Simulation summary

PF2O* dissociation to PFO* + F* at the (111) surface of iridium
functional: harmonic transition-state theory on optB88-vdW//rev-vdW-DF2
remark: the same calculation in rev-vdW-DF2 missed its lab check on barriers
base-10 logarithm of the forward reaction rate constant in s⁻¹ at 200 °C: -1.9
base-10 logarithm of the forward reaction rate constant in s⁻¹ at 300 °C: 0.7
base-10 logarithm of the forward reaction rate constant in s⁻¹ at 400 °C: 2.5
log10 of the reverse rate constant in s⁻¹ at 300 °C, per site at unit coverages: 6.7

Al-substituted rutile TiO2 (8-f.u. supercell, 2 Al_Ti, 1 oxygen vacancy), lowest arrangement found, (110) film strained 50% of the way to the lattice of IrO2, space group Cm, the ideal rutile cell's axes a ≤ b, single domain at 0 K and fixed strain
functional: DFT-LDA
remark: the same calculation in r2SCAN+rVV10 missed its lab check; undoped rutile TiO2 comes out much too soft
smallest principal value of the zero-frequency dielectric tensor: 33.0
median eigenvalue of the static permittivity tensor ε_s: 33.4
ε_static (largest eigenvalue): 97.7

reaction Ni(iPr-dad)2(g) + 2 SiH3N(CH3)2(g) → NiSi2(s) + 4 CH3C(CH2)NH2(g) + 2 CH3NCH2(g) + 2 C2H4(g) + 2 H2(g), iPr-dad: 1,4-diisopropyl-1,4-diazabutadiene
functional: r2SCAN+rVV10//rev-vdW-DF2
remark: this method missed its lab check, putting depositions too far uphill
electronic energy of reaction: 3.77 eV
free energy of reaction, ΔG_r, at 200 °C and a partial pressure of 1 bar for each gas: -2.04 eV
free energy of reaction, ΔG_r, at 300 °C and a partial pressure of 1 bar for each gas: -3.17 eV
free energy of reaction, ΔG_r, at 400 °C and a partial pressure of 1 bar for each gas: -4.29 eV

MoP in P-6m2, free-standing 0.92 nm diameter [10-10] nanowire, 26 atoms per repeat, as Mo13P13
functional: DFT (r2SCAN)
remark: this method missed its lab check on elements' work functions; magnetic here, unlike the bulk, perhaps spuriously
Φ: 4.36 eV